First-principles data

C_O-H complex near the a-HfO2/a-InGaZn4O7 interface, 3.7 Å into the amorphous InGaZn4O7 from interface 1 by TASK (remark: one site in one model; one charge is only metastable; the glass itself may hold the carrier; the passivant doesn't stay bonded at the defect; includes a wider rearrangement of the stack; an unsure charge correction; the same calculation in HSE06 missed its lab check) -> +5/+3 CTL referenced to the VBM of amorphous InGaZn4O7 2.50 eV
an O vacancy near the interface of amorphous Al2O3 on amorphous InGaZn4O7, 0.4 Å into the amorphous Al2O3 from interface 2 by DFT-HSE06 (remark: one site in one model; a metastable level; the defect moves or rebonds away from this site; this method missed its lab check) -> +1/0 CTL referenced to the VBM of amorphous InGaZn4O7 2.42 eV